{"compound": "Si7C", "space_group": "I-42m", "system": "neutral point defect V_Si (site 2 of 3), supercell of 32 atoms, under silicon-rich conditions", "method": "WC", "remark": "doubtful: it includes the strain energy of another functional's geometry", "formation energy [eV]": 3.38}
{"compound": "Ru3TaBa4O12", "space_group": "R-3m", "system": "neutral point defect V_Ba (site 1 of 2), 40-atom simulation cell, with respect to the elemental phases", "method": "r²SCAN", "formation energy [eV]": 6.60}
{"compound": "Ir7Ta", "space_group": "Fm-3m", "system": "neutral point defect H_i, supercell of 32 atoms, under iridium-rich conditions", "method": "GGA-PBEsol", "formation energy [eV]": 0.64}
{"compound": "MgGe2I6", "space_group": "P-1", "system": "neutral point defect Mg_i, 36-atom simulation cell, with respect to the elemental phases", "method": "DFT-LDA", "remark": "doubtful: it includes the strain energy of another functional's geometry", "formation energy [eV]": 0.13}
{"compound": "beta-rubidium silanide", "system": "neutral point defect Rb_i, 30-atom simulation cell, with respect to the elemental phases", "method": "r²SCAN", "formation energy [eV]": 1.68}
{"compound": "ZnRh2Ba", "space_group": "R3m", "system": "neutral point defect H_i, 32-atom simulation cell, with respect to the elemental phases", "method": "HSE", "remark": "doubtful: it includes the strain energy of another functional's geometry", "formation energy [eV]": -0.62}
{"compound": "SiGe", "space_group": "P-1", "system": "neutral point defect Li_i, supercell of 32 atoms, under silicon-rich conditions", "method": "optB88-vdW", "remark": "doubtful: it includes the strain energy of another functional's geometry", "formation energy [eV]": 0.45}
{"compound": "ZnCd2MgS4", "space_group": "I-4", "system": "neutral point defect Zn_Mg, 32-atom simulation cell, with respect to the elemental phases", "method": "MACE-MPA-0 (machine-learned potential)", "formation energy [eV]": 1.26}
{"compound": "W7Ti", "space_group": "P4/mmm", "system": "neutral point defect O_i, supercell of 32 atoms, under titanium-rich conditions", "method": "HSE", "remark": "doubtful: it includes the strain energy of another functional's geometry", "formation energy [eV]": -0.10}
{"compound": "Ga8P3As2Sb3", "space_group": "P3m1", "system": "neutral point defect Ga_Sb (site 3 of 3), 48-atom simulation cell, with respect to the elemental phases", "method": "r²SCAN", "remark": "doubtful", "formation energy [eV]": 0.70}
{"compound": "ZnAgYLa", "space_group": "P4mm", "system": "neutral point defect V_Y, 32-atom simulation cell, with respect to the elemental phases", "method": "r²SCAN", "formation energy [eV]": 2.16}
{"compound": "NbPtPd4", "space_group": "Cmmm", "system": "neutral Nb vacancy, 36-atom cell, from the pure elements", "method": "HSE", "remark": "doubtful: it includes the strain energy of another functional's geometry", "formation energy [eV]": 3.01}
{"compound": "SnSi2Ge3", "space_group": "P21", "system": "neutral point defect Sn_Ge (next to 1 Si and 3 Sn), 24-atom simulation cell, with respect to the elemental phases", "method": "GGA-PBEsol", "formation energy [eV]": 0.50}
{"compound": "Hf5CuSb3", "space_group": "P63/mcm", "system": "neutral Hf vacancy (7-fold site), 36-atom cell, from the pure elements", "method": "vdW-DF-cx", "remark": "doubtful: it includes the strain energy of another functional's geometry", "formation energy [eV]": 1.76}
{"compound": "Zr2N2Te", "space_group": "P-3m1", "system": "neutral point defect Te_Zr, 30-atom simulation cell, with respect to the elemental phases", "method": "PET-MAD-S 1.6 (machine-learned potential)", "formation energy [eV]": 6.97}
{"compound": "Zn2AgMg", "space_group": "I-4m2", "system": "neutral point defect Ag_Mg, 32-atom simulation cell, with respect to the elemental phases", "method": "PET-MAD-S 1.6 (machine-learned potential)", "formation energy [eV]": 0.29}
{"compound": "BeSrAsH", "space_group": "P4/nmm", "system": "neutral point defect V_Sr, 32-atom simulation cell, with respect to the elemental phases", "method": "GGA-PBEsol", "formation energy [eV]": 5.19}
{"compound": "CaMg2PAs", "space_group": "P3m1", "system": "neutral Ca interstitial, 30-atom cell, from the pure elements", "method": "GGA-PBEsol", "formation energy [eV]": 1.74}
{"compound": "Ag2Au3", "space_group": "P4/m", "system": "neutral point defect V_Au (next to 4 Ag and 8 Au), supercell of 30 atoms, under gold-rich conditions", "method": "HSE", "remark": "doubtful: it includes the strain energy of another functional's geometry", "formation energy [eV]": 0.71}
{"compound": "Ga3In5Te3Se5", "space_group": "P1", "system": "neutral point defect V_Se (site 1 of 5), 32-atom simulation cell, with respect to the elemental phases", "method": "DFT-LDA", "remark": "doubtful: it includes the strain energy of another functional's geometry", "formation energy [eV]": 2.44}
{"compound": "ZnRh3La2P4", "space_group": "P-4m2", "system": "neutral point defect V_Rh (5-fold site), 30-atom simulation cell, with respect to the elemental phases", "method": "MS-B86bl", "remark": "doubtful: it includes the strain energy of another functional's geometry", "formation energy [eV]": 2.14}
{"compound": "Zn12CoMg", "space_group": "C2/m", "system": "neutral point defect V_Zn (site 2 of 4), 28-atom simulation cell, with respect to the elemental phases", "method": "HSE", "remark": "doubtful: it includes the strain energy of another functional's geometry", "formation energy [eV]": 0.41}
{"compound": "In2TiO5 (indium titanate)", "space_group": "Cmcm", "system": "neutral point defect O_i, 48-atom simulation cell, with respect to the elemental phases", "method": "r²SCAN", "formation energy [eV]": 0.92}
{"compound": "Ba2Pt4Ga3Sb", "space_group": "C222", "system": "neutral Ga-on-Ba antisite, 30-atom cell, from the pure elements", "method": "PET-OMAD-S (machine-learned potential)", "formation energy [eV]": 2.90}